{"compound": "SbTeSe3", "space_group": "P21/m", "system": "at 6 GPa", "method": "MS2", "N(E) within ~0.2 eV of E_F [states/eV per atom]": 0.184}
{"compound": "MgHf3Pt2", "space_group": "P4/mmm, no. 123", "method": "MS2", "theoretical electronic band gap [eV]": 0.0}